First-principles data

* GaAs, Sn dopant on an As site, charge 0, spin 1/2, about C1 symmetry, nucleus: As with 4 Ga at 2.45 to 2.47 Å, 3.99 Å from the atom with the most spin: PBEsol on HSE06 geometries (remark: probably depends on the cell's size; sensitive to the k-mesh; the isotropic part lacks core polarization; in a test radical the isotropic part was over 25% off the all-electron value) ⁷⁵As isotropic hfcc 10.7 MHz, axial component T of the As-75 hyperfine tensor (A∥ = a_iso + 2T) 14.8 MHz